Within r2SCAN, the (001) surface of Cs4RuO4 (I4/m) (5.9 Å film) (remark: not the ground state) is found to have an IP of 1.97 eV. Within HLE17, a sheet of trigonal CrSCl (No. 156) (1-layer-thick film) is found to have an IP of 8.32 eV. Within LDA, the (100) surface of Cd2HgS2Te (Imm2) (12.9 Å film) is found to have an IP of 5.64 eV. Within HSE06, the LuVO<sub>3</sub> perovskite (100) surface (d<sub>slab</sub> = 5.5 Å) is found to have an IP of 4.95 eV. Within HSE06, the trigonal Y<sub>2</sub>CN<sub>2</sub>O<sub>2</sub> (11-20) surface (No. 164) (d<sub>slab</sub> = 5.5 Å) is found to have an IP of 5.06 eV. Within r2SCAN, the (010) surface of CdGa4Bi4S (R3m) (4.4 Å film) is found to have an IP of 4.72 eV. Within LDA, a sheet of NbTeI3 (P2/c) (2 layers) is found to have an IP of 5.12 eV. the orthorhombic BeZnS<sub>2</sub> (100) surface (No. 31) (d<sub>slab</sub> = 10.8 Å) was studied in PBEsol, where its IP equals 6.26 eV. The (11-20) surface of LaYGeSe (R3m) (8.4 Å film) was studied in HSE12s, where its IP equals 3.53 eV. Within HSE06, the monoclinic PbSn<sub>5</sub>Te<sub>6</sub> (010) surface (No. 12) (d<sub>slab</sub> = 13.4 Å) is found to have an IP of 4.75 eV. The (100) surface of Li2InSbSe4 (I-4m2) (11.1 Å film) was studied in LDA, where its IP equals 4.91 eV. the orthorhombic HPbOI (010) surface (No. 62) (d<sub>slab</sub> = 8.3 Å) was studied in r2SCAN+rVV10, where its IP equals 5.55 eV.